First-principles data

Crystal; Space group; System; Functional; Remark; Result
RhSr₂SbO₆; P2₁/c, No. 14; N_O, atomic position 4e: 0.32, 0.01, 0.26; r²SCAN with HSE06 band edges; further charges may be stable; "charge-state transition level (0/-1) referenced to the VBM 1.69 eV; charge-state transition level (0/-1) under the CBM 0.33 eV"
Al₄FeMn; P4/mmm, No. 123; (100) slab, terminated by MnAl₂ over FeAl₂; r2SCAN meta-GGA; -; work function 3.83 eV
U2Co3Si; P63/mmc; neutral Co vacancy, Co-rich; r2SCAN meta-GGA; -; E_f 2.02 eV
skutterudite Fe₄PrSb₁₂; -; (111) slab, terminated by PrSb₃ (out of PrSb₆) over 3 Sb, 3 Fe (out of 4 Fe) and 3 Sb and, on the other side, terminated by Fe (out of 4 Fe) over 3 Sb (out of PrSb₆) and 3 Sb; r2SCAN meta-GGA; -; "mean E_surf 0.87 J m-2; mean tensile surface stress τ (in-plane average) 0.1 N/m"
Ba6SrZr(BO3)6; R-3; O vacancy, site 18f at 0.01 0.26 0.2; r²SCAN with HSE06 band edges; -; "number of unpaired electrons (q = +2) 0.00; number of unpaired electrons (q = 0) 0.00; number of unpaired electrons (q = -1) 1"
Ga7AlSb8; F-43m; Sb on Al's site; HSE06 hybrid DFT; further charges may be stable; luminescence band width at 300 K for capture of a hole by the defect with charge +1 0.18 eV
CuZrSiAs; P4/nmm, No. 129; (001) slab, terminated by 2 Cu over As and, on the other side, terminated by As over Zr; r2SCAN meta-GGA; -; "mean E_surf 1.51 J m-2; mean tensile surface stress τ (in-plane average) 1.5 N/m"
monoclinic ZnAs₂; -; O_As, atomic position 4e: 0.07, 0.74, 0.89; r²SCAN with HSE06 band edges; -; "number of unpaired electrons (q = +1) 0.00; number of unpaired electrons (q = 0) 1; number of unpaired electrons (q = -1) 0.00"
AlTi₃C₂; P6₃/mmc, No. 194; isolated Si solute atom; r2SCAN meta-GGA; it replaces Al; "E_sol at the solubility limit 0.03 eV; solute relaxation volume -3.4 Å³ per solute atom"
rhombohedral BaTiO3; R3m; Ti vacancy; r²SCAN with HSE06 band edges; -; "charge-state transition level (+2/+1) referenced to the VBM 0.29 eV; charge-state transition level (+2/+1) under the CBM 3.67 eV"
Sr2InNbO6; P21/c; Sr on In's site; r²SCAN with HSE06 band edges; further charges may be stable; "charge-state transition level (0/-1) referenced to the VBM 1.06 eV; charge-state transition level (0/-1) under the CBM 4.21 eV"
CaB₃O₆H; Pna2₁, No. 33; (010) slab, terminated by OH over O; r2SCAN meta-GGA; -; "E − E_VBM of occupied surface states 1.15 eV; empty surface state depth below E_C 0.33 eV; direction-averaged surface stress (tensile positive) 0.0 N/m"
polar orthorhombic HfO₂; Pca2₁, No. 29; V_O–V_Hf pair; HSE06 hybrid DFT; "the host may rearrange around v_Hf–v_O(+2); a lower state of v_Hf–v_O(+2) may be missing"; net spin moment at charge +2 0 μ_B
AgV3O8; P21/m; (100) surface, ending in O over V; r2SCAN meta-GGA; -; E_surf 0.52 J m-2
wurtzite ZnO; P63mc; Na on Zn's site next to interstitial Zn; HSE06 hybrid DFT; "Na_Zn–Zn_i(+1) has rearranged away from the named sites; a level of Na_Zn may be missing"; "pair binding energy (E_F at the VBM, positive means attraction) 2.36 eV; pair binding energy (E_F at midgap, positive means attraction) 2.36 eV; pair binding energy (E_F at the CBM, positive means attraction) 2.36 eV; pair binding energy (neutral defects, positive means attraction) 4.89 eV"
Heusler AlTiCo₂; Fm-3m, No. 225; (100) slab, terminated by half a layer of Co over TiAl; r2SCAN meta-GGA; -; outward relaxation of surface Co atoms relative to the slab center -0.14 Å
Al5C3N; P63/mmc; interstitial C; r²SCAN with HSE06 band edges; -; "number of unpaired electrons (q = +4) 0.00; number of unpaired electrons (q = +2) 0.00; number of unpaired electrons (q = +1) 1; number of unpaired electrons (q = 0) 0.00; number of unpaired electrons (q = -1) 1; number of unpaired electrons (q = -2) 0.00"
ilmenite-type TiNiO₃; -; interstitial nickel diffusion, ion charge: 2, path: the easiest; r²SCAN+U on a learned potential's paths; -; E_mig 2.89 eV
Sc₅SbSe₅; C2/m, No. 12; (20-1) slab, terminated by Sc₃SbSe₂ over Sc₂Se₃; r2SCAN meta-GGA; -; work function 3.59 eV
monoclinic wolframite NbScO₄; -; V_O, 4g site at (0.28, 0.39, 0.06); HSE06 hybrid DFT; further charges may be stable; luminescence band width at 300 K for capture of a hole by the defect with charge +1 0.69 eV
anatase TiO₂; I4₁/amd, No. 141; interstitial potassium diffusion, +1 charge state; r2SCAN meta-GGA; -; migration barrier in all three dimensions 0.77 eV
WBaO₄-II; -; electron self-trapping; r2SCAN meta-GGA; -; "E_trap 0.61 eV; level position below the CBM 1.56 eV; lattice distortion energy 0.95 eV"
Al₂BiSe₄; P4/nnc, No. 126; Cl_Se; r²SCAN+rVV10 with HSE06 band edges; -; "charge-state transition level (+1/0) referenced to the VBM 2.10 eV; charge-state transition level (+1/0) under the CBM 0.92 eV"
ThSb; Fm-3m; (110) surface, ending in ThSb over ThSb; r²SCAN+rVV10; -; work function 3.37 eV
Ga₄Ca₃O₉; Cmm2, No. 35; neutral V_Ga, 8f position, fractional coordinates 0.11, 0.09, 0.51, gallium-rich environment; r2SCAN meta-GGA; -; "unrelaxed defect formation energy 9.79 eV; Δμ_tot 1 μ_B"
RuAsSe; P21; Sb on Se's site, site 2a at 0.35 0.88 0.88; HSE06 hybrid DFT; further charges may be stable; "charge-state transition level (0/-1) referenced to the VBM 0.30 eV; charge-state transition level (0/-1) under the CBM 1.39 eV"
Ti₄Pd₃CaO₁₂; Im-3, No. 204; (310) slab, terminated by O over 2 Ti (out of Pd₂Ti₂) and O, from the bulk band edges; r2SCAN meta-GGA; -; electron affinity χ 4.52 eV
CeB₂C; R-3m, No. 166; (0001) slab, terminated by half a layer of Ce over Ce and B₆C₃; r2SCAN meta-GGA; -; outward relaxation of surface Ce atoms relative to the slab center -0.25 Å
w-AlN; -; Si_Al–O_N pair; HSE06 hybrid DFT; at or just beyond a band edge in HSE06; "charge-state transition level (-1/-2) referenced to the VBM 5.69 eV; charge-state transition level (-1/-2) under the CBM -0.10 eV"
InMg₇; I4/mmm, No. 139; (001) slab, terminated by 2 Mg over MgIn; r2SCAN meta-GGA; -; work function 3.82 eV
layered perovskite Ti₂La₂O₇; P2₁, No. 4; (100) slab, terminated by TiO₂ over TiO, from the bulk band edges; r2SCAN meta-GGA; -; electron affinity χ 2.87 eV
CeMg2Ni9; R-3m; (01-12) surface, ending in 3 Ni over Mg; r2SCAN meta-GGA; -; E_surf 1.97 J m-2